DFT results

With r2SCAN with half a core hole, we obtain for an O atom (neighbours Zn at 1.88 Å (which has 3 O), Zn at 1.89 Å (4 O), Zn at 2.08 Å (4 O), In at 2.17 Å (5 O)) in low-density amorphous structure of InGaZnO₄ at 5.24 grams per cubic centimetre (pristine, quenched model 1, 1 eV broadening, energies calibrated against the measured ZnO peak) (remark: such values missed their lab check; a learned potential made the glass) a photon energy at which the O K-edge absorption cross section first reaches 0.25 Mb of 532.46 eV, an O K-edge absorption centroid position in the 528–548 eV window of 538.90 eV, an oxygen K-edge absorption peak energy (1st of 3 peaks) of 534.3 eV, an energy of the 2nd of 3 peaks in the O K-edge XANES of 537.5 eV and an O K-edge photoabsorption peak location (no. 3 of 3) of 544.7 eV.
With HSE06 hybrid DFT, we obtain for Zn on Si's site in alpha-quartz SiO2 (P3221) (net spin 1 μB at charge +1 and 0 μB at charge 0, in a metastable form at charge +1) (remark: it has rearranged away from the named sites; the same atoms are lower as another defect; such energies were too low in their lab check) a vertical luminescence energy for conduction-band electron capture, initial defect charge +1 of 5.33 eV and a vertical hole photoionization energy of the defect in charge state +1 of 2.49 eV.